Simulation summary

Calculations on SiGe (space group Pm) (+2% biaxial strain in the (001) plane) with HSE06@PBE yield a calculated smallest direct gap of 0.565 eV. With HSE06@PBE, we obtain for MoWO6 (space group P4cc) (+0.5% biaxial strain in the (001) plane) a calculated smallest direct gap of 2.416 eV.